Calculated properties

- RbTl2F7 (100) surface (Cmmm, no. 65), 3.4 Å thick film: N12 electron affinity 6.5 eV